an isolated pair of neutral B and Lu atoms, lowest electronic state found, classical scattering by the repulsive part of the potential, by centre-of-mass energy | scalar-relativistic CCSD(T) (remark: not checked against measurements) | σm at 100 eV 2.48 Å² | σm at 300 eV 1.44 Å² | σm at 1000 eV 0.691 Å² | σm at 3000 eV 0.315 Å²
amorphous SiO2 with 4.1 OH per nm², reaction O-H* + Ru(EtCp)2 → O-Ru(EtCp)* + EtCpH (Ru(EtCp)2 = bis(ethylcyclopentadienyl)ruthenium) at a full inhibitor layer of trimethoxy(propyl)silane (bound by Si(nPr)(OMe)3 + H* → SiC5H13O2* + CH4O; 2.8 per nm²), less one molecule per cell,, 1.45 nm² cell, gas at 10 Pa | transition-state theory on HSE06-D3(BJ)//r2SCAN+rVV10 (remark: not checked against measurements; one patch of a glass that a learned potential made; the slab has a lower form; with estimated vibrations) | log10 of the net rate per site in s⁻¹ at 150 °C, for this reaction in the absence of competing ones -25.3 | log10 of the net rate per site in s⁻¹ at 250 °C, for this reaction in the absence of competing ones -21.1 | log10 of the net rate per site in s⁻¹ at 350 °C, for this reaction in the absence of competing ones -18.2
monoclinic HfO2 [P21/c], As on O's site, charge 0, spin 1/2, on the O site with 3 Hf at a mean 2.08 Å, about C1 symmetry, nucleus: As with 4 Hf at 2.46 to 2.79 Å and 3 O at 2.59 to 2.79 Å, part of the defect and with the most spin | HSE06 hybrid DFT (remark: this charge is never the stable one; the isotropic part lacks core polarization; in a test radical the isotropic part was over 25% off the all-electron value) | A_iso(⁷⁵As) 34.4 MHz | axial hyperfine interaction parameter b for ⁷⁵As (where A∥ = a + 2b) 228 MHz
FeF2(CO)3⁻(g) → FeF(CO)3⁻(g) + F(g) | ωB97M-V//ωB97X-D3(BJ) (remark: not checked against measurements; far from the other functionals; a ground state's spin is unsure; spin-contaminated) | dissociation energy (T = 0 K) 3.71 eV
beta-Si3N4 [P63/m], Ir on Si's site, net spin 2 μB at charge -1 and 1 μB at charge -2 | r2SCAN meta-GGA (remark: the spin is unsure; this method missed its lab check) | (-1/-2) level relative to the valence band maximum 3.38 eV | (-1/-2) level's depth below the conduction band minimum 1.61 eV
gas-phase ion-pair dissociation e⁻ + CH2SH → HSCH⁺ + H⁻ + e⁻, parent molecule: sulfanylmethyl radical | PBE0-D3(BJ)//ωB97X-D3(BJ) (remark: not checked against measurements) | thermochemical reaction threshold ΔE(0 K) 11.82 eV
the gas-phase dissociative ionization e⁻ + Ir(hfac)(CO) → Ir(CO) + hfac⁺ (rearranged) + 2 e⁻, hfac: hexafluoroacetylacetonato | PBE0-D3(BJ)//ωB97X-D3(BJ) (remark: not checked against measurements) | thermochemical reaction threshold ΔE(0 K) 13.79 eV
dissociative electron attachment to gas-phase SnCl3(OH) yielding SnCl2(OH)⁻ + Cl | CCSD(T)//ωB97X-D3(BJ) (remark: not checked against measurements) | thermochemical reaction threshold ΔE(0 K) -0.22 eV
4H-SiC:Ga (P63mc, 1.56% of Si sites, [Ga] = 7.6×10²⁰ cm⁻³), periodic array of neutral dopants, site beside 4 C (hexagonal), at the undoped r2SCAN lattice, a competing form, moved to the site beside 4 C (quasi-cubic), site symmetry 3m | r2SCAN meta-GGA (remark: not checked against measurements) | relative energy ΔE with respect to the lowest-energy configuration of site symmetry 3m 0.05 eV | average bond length around Ga 1.997 Å | shortest nearest-neighbour bond length at the gallium atom 1.988 Å | longest Ga nearest-neighbor bond length 2.000 Å | off-site displacement of the gallium atom 0.01 Å
gas-phase reaction Pd(PF3)3 → Pd(PF3)2 + PF3 | ωB97M(2)//PBE0-D3(BJ) (remark: not checked against measurements) | enthalpy of bond dissociation at 298 K 102.1 kJ/mol
titanium nitride TiN [Fm-3m, cubic], freestanding [110]-oriented nanowire, 0.49 nm in diameter,, 6 atoms per unit cell, composition Ti3N3 | RPBE on rescaled r2SCAN geometries (remark: this method missed its lab check on elements' work functions) | Φ 3.49 eV
monoclinic ZrO2 [P21/c, monoclinic], F–N defect pair (F_O–N_O), lowest formation energy configuration for each q | DD-r2SCAN (remark: not checked against measurements) | relaxation volume (charge state -1, electron reservoir at the VBM) 6.0 Å³ | Ω_rel for q = -1 with EF at the conduction-band minimum 5.7 Å³
(La, Nb)-codoped t-ZrO2 (P42/nmc) with dopants on 6.25% and 6.25% of cation sites, respectively, zero stress, one Zr28La2Nb2O64 special quasirandom structure (SQS) | r2SCAN+rVV10 | V per cation 34.25 Å³
bare, unpassivated NiSi(010) (space group No. 62, Pnma setting, b shortest), P atom (bonded to 3 H, and to Ni of the surface) of intact adsorbed PH3, adsorbate coverage of 0.89 per nm² | r2SCAN ΔSCF on r2SCAN+rVV10 geometries (remark: its lab check passed, but had no case like this; the thin slab distorts; the surface is metastable, as it has a lower form; at best metastable, as a reacted form is lower) | BE(P 2p3/2) relative to the Fermi edge with single-line experimental calibration 130.86 eV
gas-phase SiH4 activation by PtCl2(CO) through oxidative addition to yield PtH(SiH3)Cl2(CO) | ωB97M-V//ωB97X-D3(BJ) (remark: this method missed its lab check on transition metals' reaction enthalpies; a species has a lower, rearranged form; the bond is only partly broken in the product) | H(products) − H(reactants) at 298 K -124.5 kJ/mol | reaction Gibbs energy ΔrG at 100 °C and 1 bar -71.9 kJ/mol | reaction Gibbs energy ΔrG at 200 °C and 1 bar -57.7 kJ/mol | reaction Gibbs energy ΔrG at 300 °C and 1 bar -43.6 kJ/mol | reaction Gibbs energy ΔrG at 400 °C and 1 bar -29.8 kJ/mol
a-InGaZnO4 obtained at a quenching rate of 3 K ps⁻¹, Zn atom (bonded to 5 O; 3.81 Å from the defect) at an O vacancy holding one H (charge +1; as H on metal; the missing O was bonded to 2 Ga and 1 Zn; nearest metals Ga at 1.7 Å, Zn at 1.8 Å, Ga at 2.1 Å, Zn at 3.6 Å and In at 3.6 Å) | HSE06 on r2SCAN geometries (remark: such values missed their lab check; a learned potential made the glass; includes a lasting rearrangement of the glass) | ⁶⁷Zn C_Q -25.0 MHz